Computed values

| formula | space group | case | method | remark | result |
|---|---|---|---|---|---|
| LaNi3Zn2 | Cmcm | (110) surface, 12.2 Å film | vdW-DF3-opt2 | doubtful: it includes the strain energy of another functional's geometry | surface energy 1.46 J/m² |
| Ta3Nb5P8 | Amm2 | W-for-Nb substitution (site 3 of 4), 1/10 substitution | vdW-DF | - | calculated gap between filled and empty levels 0.000 eV |
| V4W3Cr | P4/mmm | (110) slab, t_film = 8.5 Å | GGA-PBEsol | - | surface energy 3.13 J/m² |
| VCr2Pt8 | Immm | (001) surface, 17.3 Å film | LDA | - | net moment 0.50 μB per atom |
| SnGe4Se4Te | R3m | - | GGA-PBEsol | - | energy of formation -0.24 eV per atom |
| TiNb3Ga2 | - | slab model of the (010) surface, thickness ≈ 13 Å, indices referred to the ordered cell, Zn substituted for the outermost Ga | r²SCAN | - | work function 3.89 eV |
| V5B2C | I4/mcm | - | AM05 | - | density of states within about 0.4 eV of the Fermi level 0.494 states/eV per atom |
| CsReF8 | P4/nmm | K substituting for Cs, 1 in 4 | PET-OMat-S (machine-learned potential) | - | substitution energy 0.33 eV |